Simulation summary

compound, symmetry, system, method, remark, result
GeSb2Te4 (GST-124), -, "neutral antisite germanium on the tellurium sublattice (next to 3 Sb) in a sheet, 28-atom cell", r2SCAN, -, "distance between the outermost atomic planes 11.18 angstrom; avg. 1NN radial relaxation around the defect (+ outward, − inward) -0.230 angstrom; largest host-atom relaxation distance 0.250 angstrom"
Cl9Cs5Nb2S4, Immm, "vanadium substituting for niobium, 1 in 4", r2SCAN, -, substitutional energy 1.41 eV
ordered Sn0.5GeSi1.5N4, R-3m, "oxygen substituting for nitrogen (next to 1 Ge and 3 Si), 1 in 16", r2SCAN, -, calculated largest spacing between adjacent energy levels near the Fermi level 0.575 eV; calculated gap between the highest occupied and lowest unoccupied levels 0.049 eV
La3AgO6, P2/m, "Ra substituting for La (6-fold site), 1 in 12", r2SCAN+D3(BJ), -, substitutional energy 5.31 eV
CaMnRhP2, I-4m2, "neutral Rh vacancy, 25-atom cell", PBEsol+DMFT, -, largest long-lived d-shell local moment in the paramagnetic state 0.669 μB; largest unscreened (instantaneous) d-shell local moment 2.024 μB
IrPdSi2, P2_1/m, -, HSE06, -, calculated energy gap 0.00 eV
CuPt3Y2, P6_3/mmc, "(10-10) face, 14.1 Å film", HISS, -, density of states N(E) averaged over approximately E_F ± 0.2 eV 0.394 states/eV per atom
Br6MnNa2Pb, R3, "neutral sodium vacancy (site 1 of 2), 30-atom cell, from the pure elements", HSE06, doubtful: it includes the strain energy of another functional's geometry, formation energy E_f 4.20 eV